1. single Ta_Co substitutional defect in the first atomic layer of ferromagnetic Co(0001): rev-vdW-DF2 Ta height above the topmost atoms of the clean surface 0.16 angstrom, Ta offset from the lattice site 0.16 angstrom, Ta–Co nearest-neighbour distance 2.53 angstrom, Bader effective charge of Ta 0.92 e, slab magnetic moment change -5.1 μB, maximum host-atom displacement Δr_max 0.05 angstrom